WMo3O12 (Pm, monoclinic) by rev-vdW-DF2 (remark: doubtful: it includes the strain energy of another functional's geometry) → formation energy -2.11 eV per atom
TaMnB2 (Amm2), on the lattice of VMnB2 by r2SCAN meta-GGA → density of states within about 0.2 eV of the Fermi level 0.391 states/eV per atom, mean Fermi velocity 3.774 10⁵ m/s, spin polarisation near the Fermi level 33.47 %, largest spin moment on one atom 1.748 μB
SrSn2Si2 (P-3m1, trigonal) by PET-OMAD-S (machine-learned potential) → volume 25.6 Å³ per atom
MgCoGeO4 (Imma, orthorhombic), (010) in-plane biaxial strain of +1%, no out-of-plane cell relaxation by DFT (PBEsol) → largest spin moment on one atom 2.322 μB, energy relative to the unstrained cell 2.470 meV/atom, mean in-plane stress, positive in tension 3.816 GPa
BaSrRu2O6 (Imm2, orthorhombic), (001) in-plane biaxial strain of +0.8% by MACE-MPA-0 (machine-learned potential) → volume 13.1 Å³ per atom
Na7LiB4O10 (P1, triclinic), (001) in-plane biaxial strain of +2% by SevenNet-l3i5 (machine-learned potential) → energy relative to the unstrained cell 1.499 meV/atom, mean in-plane stress, positive in tension 0.743 GPa
LaYAl2O6 (I-42m, tetragonal), +1.6% axial strain along [100] at fixed cross-section by HSE06 hybrid DFT → calculated smallest direct gap 5.206 eV
CsCdSb (P4/nmm, tetragonal) by HSE06 hybrid DFT → calculated band gap 0.00 eV
Al6P2As3Sb (Cm, monoclinic) by DFT (PBE) → shortest distance from P to its first shell of neighbours 2.401 Å, longest distance from P to its first shell of neighbours 2.428 Å
L12 Fe3Pt (Pm-3m) by DFT (PBE) → formation energy -0.07 eV per atom
orthorhombic SrCuO2, (001) in-plane biaxial strain of -1% by DFT (PBE) → longest distance from O to its first shell of neighbours 2.010 Å
Cd2SeTe (P4/mmm, tetragonal), under 1.5 GPa by PET-OMat-S (machine-learned potential) → bulk modulus 58 GPa